DFT results

1. ZrSnSe4, atomically thin sheet: LDA (VWN)+SOC density of states within about 0.2 eV of the Fermi level 0.232 states/eV per atom
2. Ti3S4Se2 in P3m1: PET-OMAD-S (machine-learned potential) (remark: doubtful: it includes the strain energy of another functional's geometry) energy of formation -1.14 eV per atom
3. C6H22F4N2Sn in P-1: rVV10 bulk modulus 14 GPa
4. ordered NbS1.5Te0.5, atomically thin sheet: LDA (remark: doubtful) work function 5.93 eV
5. Zr2Co3Ni in R-3m: LDA calculated band gap 0.00 eV
6. TlHBr2 in I4/mcm, +1.5% shear strain between [110] and [001]: GGA-PBEsol hole mass (harmonic mean over directions) 0.514 m_e, energy relative to the unstrained cell 0.130 meV/atom, shear stress 0.104 GPa
7. ZrCo5 in F-43m: GGA-PBEsol bulk modulus 208 GPa
8. Ga7AsSb6 in I-4m2: r²SCAN mean electron mass 0.02 electron masses
9. Zr3S5Se in R3: HSE calculated band gap 1.56 eV
10. LaAlS3 in R-3c, -1.5% uniaxial strain along [1-100]: HSE (remark: doubtful: the cells may differ in a second way, such as a distortion that only some of them made, so their differences needn't come from the stated change) calculated band gap 2.18 eV
11. anhydrous copper nitroprusside (FeCuC5N6O): PBEsol+DMFT largest lasting moment of a d shell in the paramagnet 0.740 μB, largest instantaneous moment of a d shell 1.524 μB
12. Ni2AgCu5 in Pmm2, -3% uniaxial strain along [100]: r²SCAN lattice constant a 2.521 Å, lattice constant b 3.577 Å, lattice constant c 10.45 Å, density 9.566 g/cm³, mean distance to the nearest neighbour 2.483 Å, shortest distance from Ag to its first shell of neighbours 2.521 Å
13. NiRu3Co2 in Amm2: GGA-PBEsol density of states within about 0.2 eV of the Fermi level 1.211 states/eV per atom, spin polarisation near the Fermi level -7.30 %, largest spin moment on one atom 1.101 μB
14. tantalum in Cccm: r2SCAN+SOC calculated band gap 0.00 eV [expt.: Ta (phase not stated): band gap = 0 eV (a metal, no gap)]
15. NbWMo2Te8 in Pmm2: rev-vdW-DF2 volume 25.6 Å³ per atom
16. Ti3Ru4Pt2Al3 in P-3m1: r²SCAN (remark: doubtful: it includes the strain energy of another functional's geometry) energy of formation -0.99 eV per atom